Compound & Space group & Case & Method & Remark & Energy of formation [eV] \\
\hline
Pb$_{3}$S$_{2}$Se & No. 8 & neutral lead vacancy (V$_\text{Pb}$) (site 4 of 6), 36-atom simulation cell, with respect to the elemental phases & HSE06 & doubtful: it includes the strain energy of another functional's geometry & 2.26 \\